First-principles data

crystal & space group & theory & remark & result \\
\hline
N$_2$S$_4$O$_2$ & P$\bar{1}$, No. 2 & r²SCAN+rVV10 & - & nearest neighbours (S–O) 1.47 Å; nearest neighbours (N–S) 1.54 Å \\
BaZnH$_4$ & I4$_1$/amd, No. 141 & DFT-r2SCAN & - & mean Bader charge (Ba) 1.51 e; mean Bader charge (Zn) 0.65 e; mean Bader charge (H) -0.54 e \\
Ag2Hg2Te3O12 & P21/c & DFT-r2SCAN & - & electron density of states mass 0.37 m_e; effective density of conduction states at 300 K 5.7e+18 per cm³; distance to the next conduction band 0.81 eV; hole mass 6.3 m_e; hole density of states mass 7.6 m_e; effective density of valence states at 300 K 5.2e+20 per cm³ \\
Ca2Mg3Ga2 & C2/m & DFT-r2SCAN & - & permittivity at 633 nm (ε1) -13; permittivity at 633 nm (ε2) 16 \\
SrBi$_2$PuO$_8$ & Cmmm, No. 65 & DFT-r2SCAN & - & nearest neighbours (Pu–O) 2.01 Å; nearest neighbours (Bi–O) 2.17 Å; nearest neighbours (Sr–O) 2.41 Å \\
CuInSe$_2$ (copper indium diselenide) & P3m1, No. 156 & r²SCAN+rVV10 & - & band centre from the Fermi level (filled shells, Se 4p) -4.33 eV \\
CsAgZrS3 & P21/m & r²SCAN+rVV10 & - & band centre from the valence band top (filled shells, S 3p) -2.64 eV \\
Sr$_2$CuGa$_3$ & Fmmm, No. 69 & DFT-r2SCAN & metallic, and in good metals electrons carry most of the heat & bulk over shear modulus 1.73; longitudinal sound speed 4.07 km/s; transverse sound speed 2.33 km/s; mean sound speed 2.58 km/s; Debye temperature 264 K; minimum lattice thermal conductivity 0.57 W/(m K) \\